* Sr$_4$As$_2$O(103) surface (I4/mmm, tetragonal), top layer half a plane of Sr, then As, from the bulk band edges: HSE06 ionization energy 2.19 eV
* vacancy-ordered double perovskite Cs2PtCl6 (Fm-3m), (331) surface, ending in 2 Cl over CsCl, from the bulk band edges: r2SCAN+rVV10 ionization energy 7.21 eV